Calculated properties

DD-RSH-CAM gives O vacancy in X2-Y2SiO5 (C2/c) (site 8f at 0.09 0.5 0.14) (remark: further charges may be stable) a zero-phonon line energy E_ZPL for capture of a hole by the defect with charge -1 of 7.48 eV, a relaxation energy for hole capture in charge state -1 of 1.00 eV, an avg. phonon energy (h⁺ capture at q = -1) of 65 meV, a HR factor S, lower limit (h⁺ capture, charge state -1) of 15.4, a classical activation energy for non-radiative capture of a hole by the defect with charge -1 of 10.41 eV and a luminescence band maximum for radiative capture of a hole by the defect with charge -1 of 6.47 eV.
r2SCAN gives a (112)-oriented surface of LaMgNiSn2 (P4/nmm) (top layer Ni, then Sn) a γ_surf of 0.9 J/m².
r2SCAN predicts that a B vacancy in h-BN (remark: v_B(-3) may not be converged; v_B can rearrange into a lower defect) has a (2−/3−) level relative to the valence band maximum of 4.32 eV.
r2SCAN predicts that a (10-11)-oriented surface of In6TeO12 (R-3) (top layer InO2, then In, from the bulk band edges) has an E_vac − E_CBM of 5.4 eV.